Simulation summary

Q: What does PBEsol give for a periodically ordered alloy containing 1 Pb_Si per 16 Si lattice sites in silicon [Fd-3m, cubic] (F-43m Si$_{15}$Pb simulation cell, zero net charge)?
A: The mean lattice constant a (of the host's cell) is 5.520 Å.

Q: What does r²SCAN give for an ordered alloy with B on 1 of 8 Ga sites in GaAs [F-43m] (neutral Ga7BAs8 cell of symmetry F-43m)?
A: The mean lattice constant a (of the host's cell) is 5.567 Å and the volume change per B atom (from the pure host) is -19.6 Å³.

Task: estimate the RPBE result for a periodically ordered alloy containing 1 Cd_Al per 8 Al lattice sites in aluminum nitride [P6$_{3}$mc, hexagonal] (wurtzite-type, modeled with an uncharged Al$_{7}$CdN$_{8}$ cell in space group P3m1).
Answer: mean lattice constant a (of the host's cell) 3.200 Å and mean lattice constant c (of the host's cell) 5.176 Å

Task: estimate the PBEsol result for an ordered alloy with Cd on 1 of 8 Ga sites in GaN [P63mc] (wurtzite structure, neutral Ga7CdN8 cell of symmetry P3m1).
Answer: mean lattice constant a (of the host's cell) 3.218 Å and mean lattice constant c (of the host's cell) 5.298 Å